r2SCAN meta-GGA gives Na₂HgGeSe₄ (I-4) a rigidity modulus of 7 GPa and an E of 19 GPa.
r²SCAN+rVV10 predicts that CsNa₂PrSb₂O₆ (P-3) has a rigidity modulus of 22.5 GPa and an E of 55.2 GPa.
r²SCAN+rVV10 gives ScAs₃Te₆ (P2₁/m) a rigidity modulus of 15 GPa and an E of 38 GPa.
r²SCAN+rVV10 gives ordered Sn₀.₅Ge₀.₅Te (R-3m) a rigidity modulus of 39 GPa and an E of 92 GPa.
r2SCAN meta-GGA predicts that Hf₃Se₄ (P6₃/m) has a rigidity modulus of 39 GPa and an E of 99 GPa.
r2SCAN meta-GGA predicts that LaPt₂Si (Cmcm) has a rigidity modulus of 30 GPa and an E of 84 GPa.
r2SCAN meta-GGA gives HfZr3C4 (Pm-3m) a rigidity modulus of 177 GPa and an E of 425 GPa.
r²SCAN+rVV10 predicts that Bi2O2(SO4) (C2/c) has a rigidity modulus of 44 GPa and an E of 116 GPa.
r2SCAN meta-GGA gives ordered MgSn₀.₅Ge₀.₅N₂ (Pc) a rigidity modulus of 78 GPa and an E of 198 GPa.
r2SCAN meta-GGA gives KYMnWO₆ (P2₁) a rigidity modulus of 53 GPa and an E of 138 GPa.
r2SCAN meta-GGA predicts that MoZn₃ (Pm-3m) has a rigidity modulus of 89 GPa and an E of 224 GPa.
r2SCAN meta-GGA predicts that V₃Zn (Pm-3n) has a rigidity modulus of 64 GPa and an E of 166 GPa.
r2SCAN meta-GGA gives MoZnAl₂ (I-4m2) a rigidity modulus of 112 GPa and an E of 269 GPa.
r²SCAN+U predicts that BaTi₆O₁₃ (P-1) has a rigidity modulus of 71 GPa and an E of 183 GPa.
r²SCAN+D4 gives Nb₃Sb₂Te₅ (I-43m) a rigidity modulus of 72 GPa and an E of 175 GPa.
r2SCAN meta-GGA predicts that Mn3Al2Ge (Cmmm) has a rigidity modulus of 78 GPa and an E of 187 GPa.
r2SCAN meta-GGA predicts that BaLa₂Ta₂N₆ (I4/mmm) has a rigidity modulus of 73 GPa and an E of 185 GPa.
r2SCAN meta-GGA predicts that SrGa4O7 (C2/c) has a rigidity modulus of 37 GPa and an E of 100 GPa.
r²SCAN+rVV10 predicts that LiBH₃ (P2₁/c) has a rigidity modulus of 18 GPa and an E of 45 GPa.
r²SCAN+rVV10 predicts that CaPt₂In₇ (I4/mmm) has a rigidity modulus of 35 GPa and an E of 91 GPa.
r2SCAN meta-GGA gives Mg₂ZnP₂ (Ibca) a rigidity modulus of 37 GPa and an E of 94 GPa.
r2SCAN meta-GGA gives Sr₂ZnGeSi₂ (P6₃/mmc) a rigidity modulus of 33 GPa and an E of 82 GPa.
r2SCAN meta-GGA gives CsCO₂N₄ (P-1) a rigidity modulus of 8 GPa and an E of 21 GPa.
r²SCAN+U gives BiMnO(AsO₄) (P-1) a rigidity modulus of 31 GPa and an E of 81 GPa.